{"formula": "monoclinic ZrO2", "sg": "P21/c", "case": "Sr on Zr's site, charge -1, spin 1/2, about C1 symmetry, nucleus: Zr with 7 O at 2.05 to 2.25 Å, 3.14 Å from the atom with the most spin", "xc": "hybrid DFT (HSE06)", "remark": "this charge is never the stable one; the isotropic part is numerically unsure by about 3 MHz; the isotropic part lacks core polarization", "⁹¹Zr isotropic hyperfine coupling constant [MHz]": 4.09}